KTlSnF6 (P3m1) by PBE => lowest optical phonon frequency at Γ (imaginary shown as negative) -42.66 cm-1, average high-frequency dielectric constant 2.459, directionally averaged long-wavelength refractive index 1.568, optical anisotropy Δn (n_e − n_o) -0.026
GaAlNP (P3m1), ε_[11-20] = -2.4%, uniaxial by PET-OMat-S (machine-learned potential) => lowest optical phonon frequency at Γ (imaginary shown as negative) 111.5 cm-1
rhombohedral BaTiO3 (R3m), under biaxial strain of -2.4% in the (0001) plane by rigid-ion Morse (force field) (remark: doubtful) => lowest optical phonon frequency at Γ (imaginary shown as negative) 188.6 cm-1
hcp Rh, ε_[11-20] = +1.6%, uniaxial by MEAM (force field) => lowest optical phonon frequency at Γ (imaginary shown as negative) 171.6 cm-1
ordered Zr0.5Ti0.5O2 (I-4m2), ε_[001] = +3%, uniaxial by CHGNet 0.3.0 (machine-learned potential) => lowest optical phonon frequency at Γ (imaginary shown as negative) -169.9 cm-1
SnSiS4 (C2) by LDA => lowest optical phonon frequency at Γ (imaginary shown as negative) -54.90 cm-1
B2 ScRu, under biaxial strain of +1% in the (111) plane by LDA => lowest optical phonon frequency at Γ (imaginary shown as negative) 221.0 cm-1
CdVO3 (Cmmm) by MACE-MPA-0 (machine-learned potential) => lowest optical phonon frequency at Γ (imaginary shown as negative) -312.2 cm-1
Ru3Sb (Pm-3m) by PBE => lowest optical phonon frequency at Γ (imaginary shown as negative) 40.50 cm-1
AlInSiGeO7 (P1) by MACE-MPA-0 (machine-learned potential) => lowest optical phonon frequency at Γ (imaginary shown as negative) 109.4 cm-1
ordered CsPbCl1.5I1.5 (Pmm2) by PET-OMAD-S+D3(BJ) (machine-learned potential) => lowest optical phonon frequency at Γ (imaginary shown as negative) -28.35 cm-1
wurtzite InN (P63mc), sheared by +2.4% between the [0001] and [1-100] axes by PBEsol => lowest optical phonon frequency at Γ (imaginary shown as negative) 83.48 cm-1